Simulation summary

Q: What does r²SCAN+rVV10 give for the palladium gallium iodide PdGa2I8 (space group C2/m, monoclinic)?
A: The G is 6.0 GPa, the Young's modulus E is 15.2 GPa, the Poisson's ratio σ is 0.26, the crystallographic density D_x is 4.88 g cm⁻³, the bulk modulus B is 9.5 GPa and the elastic anisotropy index Aᵁ is 1.3.

Task: estimate the r2SCAN result for Pd9Au2Bi4 intermetallic (space group P-3m1, trigonal).
Answer: reflectivity (450 nm) 54 %, reflectivity (550 nm) 54 %, reflectivity (633 nm) 56 % and reflectivity (650 nm) 56 %

Q: What does HSE06 give for the potassium thallium magnesium fluoride KTlMg2F6 (space group P4/mmm, tetragonal)?
A: The theoretical minimum vertical gap between the valence and conduction bands is 5.83 eV, the theoretical electronic band gap E_g with SOC included is 5.54 eV and the theoretical lowest direct bandgap including spin-orbit interaction is 5.54 eV.

Task: estimate the r²SCAN+rVV10 result for AgNb2Se4S2 (space group C2/m) (remark: metallic, and in good metals electrons carry most of the heat).
Answer: Pugh ratio (K/G) 2.10, longitudinal wave speed c_L 3.38 km s⁻¹, transverse speed of sound 1.82 km s⁻¹, mean sound speed 2.04 km s⁻¹, Debye temperature T_D 217 K and minimum lattice thermal conductivity 0.50 W m-1 K-1